DFT results

Within r2SCAN+rVV10, dicarbonyl(cyclopentadienyl)cobalt adsorbed on clean tungsten (110) surface (1.13 nm² periodic slab model) (remark: the adsorbed molecule has a nearly broken bond) is found to have a shortest C–W distance between the molecule and the surface (C in the molecule, W in the surface) of 2.14 Å, a shortest Co–W distance between the molecule and the surface (Co in the molecule, W in the surface) of 2.57 Å, a shortest O–W distance between the molecule and the surface (O in the molecule, W in the surface) of 2.10 Å, a Δd_max(Co–C)/d0 upon adsorption of 110 % and a sum of the Bader net atomic charges over the adsorbed molecule of -3.18 e.